Calculated properties

- cubic Ag3Fe (Fm-3m, no. 225): EAM (force field) lowest q = 0 optical phonon frequency ν_opt (minus sign if imaginary) 131.4 1/cm
- cubic ordered Sn0.5Ge0.5 (F-43m, no. 216): DFT (PBEsol) average volume per atom 29 Å3/atom
- monoclinic Cr3N5TaV (Cm, no. 8): DFT (PBEsol) average volume per atom 9 Å3/atom
- KTiSSe (Pmm2): r2SCAN meta-GGA (remark: doubtful: it includes the strain energy of another functional's geometry) E_form -1.3 eV atom⁻¹
- trigonal Sn3N4 (tritin tetranitride) (P31c, no. 159): HSE06@PBE computed electronic band gap 1.4 eV [experiment: Sn3N4 (γ, spinel, Fd-3m): band gap = 1.6 eV (direct, approximate)]
- GeSi5 (P3m1): DFT (PBE) unit cell dimension a 3.887 Å, c-axis lattice parameter 19.27 Å, ρ 2.807 g/cm³, ⟨dNN⟩ 2.384 Å, d_min(Ge–first shell) 2.398 Å, maximum distance from Ge to its first-shell neighbors 2.442 Å
- PdNiSi (F-43m): DFT (PBEsol) near-Fermi-level density of states (DOS, window half-width ≈ 0.2 eV) 0.583 states/eV per atom, mean Fermi speed 6.940 10⁵ m/s, stiffness matrix element C11 193.4 GPa, stiffness matrix element C12 160.7 GPa, stiffness matrix element C44 -6.94 GPa
- HfGeSi4N8 (Pm): DFT (PBEsol) computed lowest direct band-gap energy E_dir 2.870 eV
- NaCl-type lithium hydride, uniaxially strained by +3% along [110], zero transverse strain: PBE+D3(BJ) strain energy 2.150 meV per atom, uniaxial normal stress (compression negative) 3.064 GPa
- monoclinic ordered Sn0.5Ge0.5Sb2Se4 (Cm, no. 8), +0.5% [100] uniaxial strain: DFT (PBE) unit cell dimension a 13.07 Å, b lattice parameter 5.782 Å, c-axis lattice parameter 11.82 Å, ρ 5.304 g/cm³, ⟨dNN⟩ 2.665 Å, d_min(Sb–first shell) 2.629 Å
- trigonal Co2Ir (P-3m1, no. 164), +1.2% [0001] uniaxial strain: DFT-LDA (remark: not the ground state) net magnetization 1.0 μ_B/atom
- monoclinic GaInO3 (Cm, no. 8), -0.8% (010) biaxial strain: DFT (PBEsol) maximum distance from In to its first-shell neighbors 2.200 Å, strain perpendicular to the (010) plane 0.529 %